Simulation summary

formula; symmetry; method; result
Pd8In2Te; P4/mmm; DFT (r2SCAN); "average volume of palladium atoms by Bader partitioning 17.0 Å³; average volume of indium atoms by Bader partitioning 14.7 Å³; average volume of tellurium atoms by Bader partitioning 20.4 Å³"
Hf-Mn-In compound Hf4MnIn; C2/c, No. 15; DFT (r2SCAN); "magnitude of the Hf spin magnetic moment with spin-orbit coupling 0.20 μB; magnitude of the Mn spin magnetic moment with spin-orbit coupling 2.17 μB"